{"compound": "rhombohedral HfHTeBr", "space_group": "R3m", "method": "r²SCAN+rVV10", "quadrupole coupling size (H) [MHz]": 0.038, "highest NQR line (H) [MHz]": 0.028, "field gradient Vzz (Te) [×10²¹ V/m²]": -3.42, "field gradient's asymmetry (Te)": 0.00, "field gradient Vzz (Br) [×10²¹ V/m²]": 5.52, "field gradient's asymmetry (Br)": 0.00}
{"compound": "triclinic Mn₃CrP₆Te₂O₂₄", "space_group": "P1", "method": "r²SCAN+U shifted to the HSE06 gap", "refractive index at long wavelengths": 1.77, "electronic permittivity": 3.14, "refractive index at 589 nm": 1.81, "birefringence at long wavelengths": 0.090, "birefringence at 589 nm": 0.112, "Abbe number": 27}
{"compound": "CuNbSe2", "space_group": "P63mc", "method": "HSE06", "calculated band gap [eV]": 0.27}
{"compound": "Sr2CoHfO6", "space_group": "P4/mmm", "method": "r²SCAN+U", "states at Fermi level with spin-orbit coupling [per eV per atom]": 0.08}